{"compound": "orthorhombic thallium calcium fluoride (TlCaF3)", "space_group": "Imma, orthorhombic", "method": "a learned potential, harmonic, on a structure that the potential relaxed and DFT didn't", "lowest Γ-point optical phonon frequency from a machine-learned potential (negative if imaginary) [cm^-1]": 18, "highest Γ-point phonon frequency without LO-TO splitting (machine-learning potential) [cm^-1]": 452, "minimum phonon frequency over cell-doubling q-points with a machine-learned interatomic potential (negative values denote imaginary frequencies) [cm^-1]": -9, "largest imaginary phonon frequency from a machine-learning potential (given as negative, 0 if none) [cm^-1]": -15, "MLIP maximum phonon frequency [cm^-1]": 484}
{"compound": "PbBi2S4", "space_group": "Pnma", "system": "wavelength: 193", "method": "HSE06 with independent particles", "linear absorption coefficient at a wavelength of 193 nm from HSE06 hybrid-functional bands [per μm]": 146.20, "ion-clamped IPA dielectric constant computed on HSE06 bands": 10.77}